Simulation summary

1. Cd$_3$SSe$_2$ (space group P$\bar{3}$m1, No. 164): LDA volume 21.1 Å³/atom
2. ordered W$_{0.5}$Mo$_{0.5}$O$_3$ (space group Imma, No. 74), pressure: 6 GPa: r²SCAN maximum first-shell bond length around molybdenum 1.882 angstrom, volumetric strain -3.800 %
3. barium hafnium aluminum carbide (Ba$_3$Hf$_3$Al$_2$C$_2$) (space group P$\bar{4}$m2, No. 115): r2SCAN+rVV10 density of states within about 0.2 eV of the Fermi energy 0.469 states/eV per atom
4. Zn$_3$S$_2$Se (space group C222, No. 21): Stillinger-Weber (force field) (remark: doubtful: it relaxed to a cell whose proportions differ from the given one's by over 8%) volume 19.5 Å³/atom